Calculated properties

r²SCAN+rVV10 gives an aluminum interstitial ($\mathrm{Al_{i}}$) in monoclinic BiSbTe$_3$ (P2/m) (an ordered alloy) a closest aluminum–tellurium distance, charge state +3 of 2.56 Å and a closest aluminum–tellurium distance, charge state +1 of 2.63 Å.